formula & space group & functional & formation energy from the elements [eV atom⁻¹] \\
\hline
intermetallic Zr$_{4}$TiAg & P4/mmm & r2SCAN & 0.00 \\
rubidium iron bromide (RbFe$_{2}$Br$_{8}$) & C2/m & r2SCAN+U+rVV10 & -0.77 \\